reaction Rh(Me-amd)(CO)2* + O* → Rh(Me-amd)(CO)* + CO2* on Rh(111) precovered with 10.2 O per nm², 1.57 nm² cell, Me-amd: N,N'-dimethylacetamidinate
functional: rev-vdW-DF2
remark: the barrier may be too high, as the path starts above the reactants' lowest state; the barrier may be too low, as DFT didn't follow the whole path; a lower path may have been missed; DFT didn't follow the whole path
Rh-C separation at the saddle point for the dissociating bond: 1.95 Å
C-O separation at the saddle point for the nascent bond: 1.50 Å
ν‡ (magnitude of the imaginary frequency, fixed slab): 95 1/cm
net Bader charge on the adsorbate in the activated complex: -0.15 e
ΔE_ZPE‡ for the forward reaction: -0.02 eV